Calculated properties

rev-vdW-DF2 gives monoclinic Ga$_4$TeS$_3$ (Pm) an orientationally averaged effective hole mass (harmonic average) of 0.341 m₀.
r2SCAN meta-GGA predicts that tetragonal AgIn$_2$AsS$_2$ (I$\bar{4}$m2) (remark: doubtful: the gap is so narrow that the bands may be inverted) has an orientationally averaged effective hole mass (harmonic average) of 0.125 m₀.